Simulation summary

At the optB86b-vdW on r2SCAN geometries level, Bi on N's site in TaN (space group P-6m2) (remark: not checked against measurements) shows a heat of solution of bismuth (references: bulk Bi, N2) of 13.71 eV.